## O-vacancy defect near the HfO2(100) (orthorhombic)/SiO2 (amorphous) interface, 1.8 Å into the orthorhombic HfO2 from interface 1, total charge 0, reaction: the O vacancy + H2 → 2 H on its cations
r²SCAN+rVV10 results
remark: one path at one site in one model; an end point may not be fully relaxed; the path dips below its end; not checked against measurements
reaction energy (final less initial state): -1.20 eV

## Mo(CH2CHCH2)4_ads → Mo(CH2CHCH2)3_ads + CH2CHCH2_ads on the Mo(110) slab (areal density of preadsorbed CH2CHCH2 = 2.9 nm⁻²), slab area 1.75 × 10⁻¹⁴ cm² per cell
harmonic transition-state theory on optB88-vdW//rev-vdW-DF2 results
remark: the same calculation in rev-vdW-DF2 missed its lab check on clean surfaces' barriers; the layer rearranges into a higher form than its reference, and a lower one may exist; the search may have missed a lower arrangement of the layer; no saddle, and the path may rise further; may be too fast, as any rise to the separated fragments isn't counted
log10 of the forward rate constant in s⁻¹ (200 °C): 9.7
log10 of the forward rate constant in s⁻¹ (300 °C): 10.3
log10 of the forward rate constant in s⁻¹ (400 °C): 10.7

## reactant complex of the protolysis reaction Zr(N(CH3)2)4 + N2H4 → Zr(N(CH3)2)3(NH2NH) + HN(CH3)2 in the gas phase, multiplicity: singlet
ωB97X-D3(BJ) results
H-N distance (bond that the reaction forms): 2.24 Å
H-N Mayer bond order (bond that the reaction forms): 0.00

## WC (space group P-6m2, no. 187), Zn impurity, chemical-potential range limited by precipitation of the pure elements or by vacancies forming spontaneously, without other compounds as competing phases
DFT-r2SCAN results
remark: this method missed its lab check
equilibrium activation energy of diffusion by W vacancies, from its most stable site (W-rich): 9.00 eV
equilibrium activation energy of diffusion by C vacancies, from its most stable site (W-rich): 6.53 eV
equilibrium activation energy of diffusion by W vacancies, from its most stable site (C-rich): 8.53 eV
equilibrium activation energy of diffusion by C vacancies, from its most stable site (C-rich): 7.92 eV

## initially adsorbate-free GaAs(110) slab with Cl added at an areal density of 3.0 nm⁻², recoil ejection of GaCl from the surface, kick along the outward normal to the entire GaCl group with the ligands it shares with neighbours, 3 Ga–As and 1 Cl–Ga surface bonds, Ga 1.91 Å beneath the top atom, cell area 1.35 nm², 0 K
DFT-r2SCAN results
remark: not checked against measurements
frozen-atom removal energy (to take neutral GaCl far away with every atom frozen): 4.88 eV

## clausthalite (PbSe), Mg-for-Pb substitution (Mg_Pb)
r²SCAN+rVV10 results
Bader charge of the Mg atom (defect charge 0): 1.67 e

## Al2O3/cation-terminated In0.5Ga0.5As(001), O atom (bonded to 3 Al at 1.75 to 1.86 Å; 1.6 Å from the defect's centre; 2.2 Å into the amorphous Al2O3 from the interface) at an O vacancy (charge 0; 1.7 Å into the amorphous Al2O3 from the interface) in a stack
DFT-HSE06 results
remark: one small model of the interface; the alloy is an ordered stand-in; includes a wider rearrangement of the stack; its carriers may lie in a trap of the stack's own
intrinsic-atomic-orbital (IAO) charge of O (ground state): -0.89 e

## Os (space group P6_3/mmc, no. 194), Be substitutional (Be_Os)
optB86b-vdW on r²SCAN geometries results
remark: not checked against measurements
solution energy (against bulk Be): 1.01 eV

## gas-phase dissociative electron attachment e⁻ + Pd(OH)(dmap) → Pd(dmap) + OH⁻, dmap: 1-dimethylamino-2-propoxo
ωB97M-V//ωB97X-D3(BJ) results
remark: not checked against measurements
thermochemical threshold energy at 0 K: 1.14 eV

## gas-phase reaction Ti(CH3O)3I + CH3OH → Ti(CH3O)4 + HI
collision-limit rate theory on PW6B95-D3(BJ)//ωB97X-D3(BJ) results
remark: the same calculation in ωB97M-V missed its lab check on rates; no saddle was found, and the real rate may be far lower; a second search found a slower path, over a saddle
log10 of an upper bound on the rate constant in cm³ molecule⁻¹ s⁻¹ (100 °C, high-pressure limit): -14.0
log10 of an upper bound on the rate constant in cm³ molecule⁻¹ s⁻¹ (200 °C, high-pressure limit): -13.2
log10 of an upper bound on the rate constant in cm³ molecule⁻¹ s⁻¹ (300 °C, high-pressure limit): -12.7
log10 of an upper bound on the rate constant in cm³ molecule⁻¹ s⁻¹ (400 °C, high-pressure limit): -12.3

## CdTe, interstitial F (F_i), atoms exchanged with reservoirs of the pure elements
DFT-HSE06 results
remark: a lower state may be missing; not checked against measurements
formation energy with Fermi level in mid gap: -2.08 eV
most stable charge with Fermi level in mid gap: -1 e
formation energy with Fermi level at valence band top (charge +1): -1.79 eV
formation energy with Fermi level at valence band top (charge -1): -1.30 eV

## B on Si's site with added H near the interface of SiO2 on Si(001) (model 3), 3.5 Å into the Si from interface 1
DFT-HSE06 results
remark: one site in one model; its depth differs with its charge
net spin moment (charge state -2): 0.00 μB

## bilayer of BiTeI (Te-Bi-I from the bottom) on BiTeI (I-Bi-Te from the bottom) in AcB CbA stacking, sites labeled bottom to top, uppercase for anions and lowercase for cations
HSE06 on r²SCAN+rVV10 geometries results
remark: not checked against measurements
valence band maximum relative to the vacuum above (at Γ): -6.061 eV
share of the valence band maximum on layer 1 from the bottom: 50 %
share of the valence band maximum on layer 2 from the bottom: 50 %
conduction band minimum relative to the vacuum above (at Γ): -4.305 eV
share of the conduction band minimum on layer 1 from the bottom: 50 %
share of the conduction band minimum on layer 2 from the bottom: 50 %

## NiSi (space group Pnma, no. 62), Sc diffusing by the vacancy mechanism, substitutional on the Ni site, paired with a Ni vacancy, b < a < c setting
RPBE on r²SCAN geometries results
remark: the same calculation in r2SCAN missed its lab check; an upper bound
activation energy of diffusion at a fixed vacancy concentration: 1.29 eV

## amorphous indium gallium zinc oxide with an atomic ratio of In:Ga:Zn = 5:1:6, In atom (bonded to 6 O; 3.31 Å from the defect) at an O vacancy (charge +2; the missing O was bonded to 3 In; nearest metals In at 2.1 Å, In at 2.3 Å, In at 2.4 Å, In at 3.0 Å and In at 3.2 Å)
HSE06 on r²SCAN geometries results
remark: such values missed their lab check, which had only other elements; a learned potential made the glass
quadrupole coupling C_Q of ¹¹⁵In: 179 MHz

## the reaction CF3C(O)2CC(CF3)O* → CF3C(O)CC(CF3)O* + O* on Ir(100)
RPBE//rev-vdW-DF2 results
activation barrier from the adsorbed reactant: 0.21 eV

## gaseous Ru(EtCp)(CO), name: carbonyl(ethylcyclopentadienyl)ruthenium
G0W0@ωB97X-D3(BJ)//ωB97X-D3(BJ) results
remark: not checked against measurements
binding energy of occupied level 25 (counted from the highest, with levels of like energy grouped): 27.0 eV
binding energy of occupied level 26 (counted from the highest, with levels of like energy grouped): 33.3 eV

## bare, unpassivated amorphous Al2O3, surface Al atom (bonded to 4 O, and to O of the adsorbate; 1.1 Å below the adsorbate-free surface's top heavy atom) beside intact adsorbed MeOH, adsorbate coverage of 0.90 per nm²
HSE06 ΔSCF on r²SCAN+rVV10 geometries results
remark: one small patch, and a learned potential made the glass; at best metastable, as a reacted form is lower
core-level Al 2p3/2 binding-energy shift (relative to the substrate's own line): 0.42 eV

## monoclinic HfO2 (space group P21/c), C on O's site next to Nb on Hf's site, charge -2, spin 1/2, on the O site with 4 Hf at a mean 2.20 Å, about C1 symmetry, nucleus: Hf with 6 O at 2.06 to 2.27 Å and 1 C at 2.20 Å, 3.43 Å from the atom with the most spin
DFT-HSE06 results
remark: hardly checked against measurements for such a metal; the isotropic part lacks core polarization
isotropic ¹⁷⁷Hf hyperfine coupling a: 14.9 MHz
axial ¹⁷⁷Hf hyperfine coupling b (A∥ = a + 2b): -0.57 MHz

## Si0.5Ge0.5(100)-(2×1), with one H on each dimer atom, then modified (added HF: 3.3 per nm²), recoil ejection of SiHF from the surface, kick along the outward normal to the group SiHF as a whole, which has 2 Si-Ge bonds to the surface and whose Si lies 3.13 Å below the highest atom, 1.22 nm² cell at 0 K, one trajectory after a recoil of 5.479 eV
r²SCAN molecular dynamics results
rise of the SiHF (at 212.54 fs): 3.5 Å
rise of the SiHF (at 275.54 fs): 4.01 Å
rise of the SiHF (at 340.04 fs): 4.5 Å

## amorphous In-Zn oxide (In:Zn = 2:1), O atom (bonded to 2 In and 1 Zn; to 2 In and 2 Zn without the defect; 2.38 Å from the defect) at an O vacancy (charge 0; the missing O was bonded to 3 In and 1 Zn; nearest metals In at 1.6 Å, Zn at 1.8 Å, In at 2.0 Å, In at 2.9 Å and In at 3.7 Å)
DFT-r2SCAN results
remark: not checked against measurements; a learned potential made the glass; includes a lasting rearrangement of the glass; with the core hole its sign may differ
initial-state O 1s binding-energy shift (relative to its element's mean in the defect-free film): -0.02 eV
initial-state O 1s binding-energy shift (relative to the same atom without the defect): -0.03 eV

## trivalent silicon center bonded to two Si and one O near the interface of (001) silicon with a SiO2 interlayer capped by HfO2 (model 2), 0.5 Å into the Si from interface 4, the lower (001) face of Si against SiO2, total charge 0, reaction: Si-H → H in one of that atom's back bonds
DFT-r2SCAN results
remark: one path at one site in one model; only H's modes are counted; the same calculation in HSE06 missed its lab check
zero-point correction to the forward barrier (with hydrogen): -0.058 eV
zero-point correction to the forward barrier (with deuterium): -0.041 eV
zero-point correction to the reverse barrier (with hydrogen): -0.038 eV
zero-point correction to the reverse barrier (with deuterium): -0.027 eV
zero-point correction to the reaction energy (with hydrogen): -0.020 eV
zero-point correction to the reaction energy (with deuterium): -0.014 eV

## α-cristobalite SiO2(101) with a single-silanol surface concentration of 4.9 × 10¹⁴ cm⁻², reaction O-SiH3* + glycol → O-SiH2(OCH2CH2OH)* + H2 (co-reactant's ligand exchange; following O-H* + SiH3(NiPr2) → O-SiH3* + HNiPr2; the grafted Si is bonded to one O of the surface), simulation box cross-sectional area: 1.63 nm2
transition-state theory on r²SCAN+rVV10 results
remark: this method missed its lab check on barriers; a higher saddle may lie on the way
log10 of the rate constant of crossing the barrier in s⁻¹ (from the adsorbed state, 400 °C): 2.3

## Si–C bond oxidation by H2SO5 in aqueous solution for the Si(OH)2F-CH3 cluster model of low-k organosilicate glass, 3 extra waters included explicitly, relative to the preassociated etchant at 1 M, multistep oxidation path
LC-ωPBE-D3(BJ)/SMD//B3LYP-D4 results
remark: this method missed its lab check
Gibbs energy of the reactant complex relative to the separated reactants (25 °C): 16.1 kJ/mol
Gibbs energy of the intermediate relative to the separated reactants (adduct, 25 °C): 67.8 kJ/mol
Gibbs energy of the second transition state relative to the separated reactants (C-O forms, Si-C breaks, O-O breaks and H transfer, 25 °C): 167.1 kJ/mol
Gibbs energy of the product complex relative to the separated reactants (25 °C): -319.8 kJ/mol

## substrate-free ZrO2 film with a thickness of 6 cation layers, cut parallel to the (001) plane of the polar Pca21 crystal, c-axis polar slab, 1×2 periodicity, 2 × (OH⁻ on the positive, H⁺ on the negative face), 1 La_Zr plus 1 H_i per 53 Å² cell, dopants in the top cation layer of the P+ surface
r²SCAN+rVV10 results
remark: not checked against measurements; sensitive to the arrangement of H; the k-mesh can miss a band edge
ionisation energy (polarization's positive face): 6.34 eV
ionisation energy (polarization's negative face): 5.71 eV
electron affinity (polarization's positive face): 2.32 eV
electron affinity (polarization's negative face): 1.70 eV
computed band gap (counting any surface states): 4.01 eV

## the gas-phase protolysis TiCl4 + CH3CH(CH3)OH → Ti(CH3CH(CH3)O)Cl3 + HCl
ωB97M-V//ωB97X-D3(BJ) results
remark: this method missed its lab check on transition metals' reaction enthalpies
Gibbs energy of reaction at 200 °C and 1 bar: -23.5 kJ/mol
Gibbs energy of reaction at 300 °C and 1 bar: -21.5 kJ/mol
Gibbs energy of reaction at 400 °C and 1 bar: -19.5 kJ/mol

## RuSi (space group Pm-3m, no. 221), C-vacancy pair (C_i–V_Ru)
RPBE results
remark: not checked against measurements
formation energy relative to that of C's most stable site (extreme Ru-rich limit, where a native defect costs no energy): 1.07 eV
formation energy relative to that of C's most stable site (extreme Si-rich limit, where a native defect costs no energy): 0.00 eV
formation energy relative to that of C's most stable site (chemical potentials midway between their two extremes): 0.00 eV

## amorphous gallium zinc oxide with an atomic Ga:Zn ratio of 2:1, Ga atom (bonded to 5 O; 3.51 Å from the defect) at an O vacancy (charge +2; the missing O was bonded to 3 Ga and 1 Zn; nearest metals Ga at 2.4 Å, Ga at 2.4 Å, Ga at 2.5 Å, Zn at 2.7 Å and Zn at 3.0 Å)
DFT-r2SCAN results
remark: such values missed their lab check; a learned potential made the glass; includes a lasting rearrangement of the glass
quadrupole coupling C_Q of ⁷¹Ga: 14.0 MHz
field-gradient asymmetry η: 0.55

## bare ZnO(10-10) in the wurtzite structure, ordered monolayer of the carboxylic acid C3H6O2 (R-COOH → RCOO* + H*, R = ethyl, H* on a surface anion), surface density 4.47 molecules per nm², 3 in each cell
optB88-vdW on rev-vdW-DF2 geometries results
remark: not checked against measurements
reaction energy per molecule (from the uncoated surface and the gas, negative if favourable): -2.26 eV

## NiCl2(10-14) facet, ligand transfer Cl* + Hdmae → dmae* + HCl (dmae = 2-dimethylaminoethoxide), which hands dmae to a top Ni atom (originally bonded to 5 Cl), periodic surface cell, 1.44 nm² in area
transition-state theory on r²SCAN+rVV10 results
remark: this method missed its lab check on barriers; a higher saddle may lie on the way; a lower path may exist; the barrier may be largely the molecule's release from another site
log10 of the rate constant of crossing the barrier in s⁻¹ (from the adsorbed state, 150 °C): -5.9
log10 of the rate constant of crossing the barrier in s⁻¹ (from the adsorbed state, 250 °C): -2.3
log10 of the rate constant of crossing the barrier in s⁻¹ (from the adsorbed state, 350 °C): 0.2

## gas-phase reaction Mo(CH2CHCH2)4 + N2H4 → Mo(CH2CHCH2)3(NH2NH) + CH3CHCH2
ωB97X-D3(BJ) results
Mo-C distance (reacting bond in the first reactant): 2.29 Å
Mo-C Mayer bond order (reacting bond in the first reactant): 1.93
Hirshfeld charge on the Mo in the first reactant: 0.48 e
H-N distance (reacting bond in the second reactant): 1.02 Å
H-N Mayer bond order (reacting bond in the second reactant): 0.99

## Zn in the Σ = 5 (310) symmetric tilt boundary of fcc Rh, tilt axis [001], substitutional at Rh site, 4.38 solute atoms/nm²
DFT-r2SCAN results
shortest Zn-Rh distance: 2.41 Å
Bader charge of the Zn solute: 0.45 e
expansion normal to the boundary, relative to the clean one: -0.07 Å